{"compound": "Cu in Ni at 600 K", "method": "r2SCAN", "free energy of segregation to grain boundaries [eV]": -0.135, "segregation energy at the deepest site [eV]": -0.176, "volume added per dissolved atom [Å³]": 0.826}
{"compound": "tetragonal TeO2(110)/anti-K2NiF4-type Ca4P2O(101) junction", "method": "r2SCAN+rVV10 with HSE06 band edges", "valence offset (film less substrate) [eV]": -1.94, "conduction offset (film less substrate) [eV]": 0.14}
{"compound": "I-42d ZnSnP2(100) on I-42d CdSnP2(100), fit 2", "method": "r2SCAN+rVV10 with HSE06 band edges", "remark": "not checked against measurements", "valence offset (film less substrate) [eV]": 0.06, "conduction offset (film less substrate) [eV]": 0.58}
{"compound": "a-Ti0.7Zr0.3O2 on top of 4H-SiC", "method": "dielectric-dependent PBE0", "remark": "a learned potential made the glass", "theoretical insulator gap [eV]": 4.611}
{"compound": "α-Co2Si(100)/orthorhombic SrZnO2(100)", "method": "r2SCAN+rVV10 with HSE06 band edges", "remark": "this method failed a lab check: a barrier's change between two metals on one substrate", "electron barrier [eV]": 1.48, "hole barrier [eV]": 2.37}
{"compound": "AuGa2 deposited on AlGaN2(000-1)", "method": "r2SCAN", "interface energy [J/m²]": 1.65}
{"compound": "cubic CoAl(100)/body-centered cubic Mo(100) stack", "method": "r2SCAN+rVV10", "work of separation [J/m²]": 5.49, "shortest distance across [Å]": 2.32, "contact potential [eV]": 0.27}
{"compound": "Hf5Sn3 on AlN(0001)", "method": "r2SCAN", "interface energy [J/m²]": 1.66}